| crystal | symmetry | system | method | remark | result |
|---|---|---|---|---|---|
| Ga3P2As | I-4m2 | neutral Ga vacancy (next to 4 P), 30-atom cell, from the pure elements | MACE-MPA-0 (machine-learned potential) | - | defect formation enthalpy ΔH_f 2.85 eV |
| YTaSi2(010) slab | Pmc21 | slab thickness = 10.6 Å | DFT-PBE | - | computed band gap 0.00 eV |
| 2H-VS2 | P63/mmc | 2D sheet, 4-layer | DFT-r2SCAN | - | E_vac − E_F 5.91 eV |
| AlN | - | O substituting for N (ON), doped with 5.56% oxygen | DFT-PBEsol | doubtful | net spin magnetisation per cell 0.481 μB; maximum atom-resolved spin moment 0.026 μB |